Computed values

optPBE-vdW gives monoclinic Pd2BiSbAs2 (P21) a formation energy of -0.2 eV/atom. r2SCAN gives rhombohedral LaTlS2 (R-3m) a formation energy of -1.8 eV/atom. LDA gives Nb4Ge2BC (P312) (remark: doubtful: it includes the strain energy of another functional's geometry) a formation energy of -0.6 eV/atom. LDA predicts that BiSeCl (P21/m) has a formation energy of -0.8 eV/atom.